Computed values

DFT (PBE) run on hexagonal AlNbTiC(112̄0) surface (P6̄m2, hexagonal), 4.6 Å film finished: density of states within about 0.2 eV of the Fermi level = 0.708 states/eV per atom